DFT results

When a nanosheet of Hf$_2$SnSe$_6$ (space group C2/m, #12) (1 layer) is calculated with optB86b-vdW, the electron affinity (EA) is 5.46 eV.

When an Al$_{\mathrm{B}}$ center (site 3 of 3) in Ti$_2$B$_3$ (space group C2/c, #15) (1 in 30) is calculated with r²SCAN+D3(BJ)-ATM (remark: doubtful: it includes the strain energy of another functional's geometry), the substitution energy is 3.37 eV.